At the r2SCAN+rVV10 level, a surface Cu atom (bonded to 9 Cu, and to Zn of the adsorbate; 0.1 Å above the adsorbate-free surface's top heavy atom; one of 2 alike) beside intact adsorbed ZnEt2 on bare Cu(111) surface (0.67 nm⁻² coverage) (remark: at best metastable, as a reacted form is lower) shows a shortest bond length Cu-Cu of 2.52 Å, a longest bond length Cu-Cu of 2.59 Å and a bond length Cu-Zn (to the adsorbate) of 2.47 Å.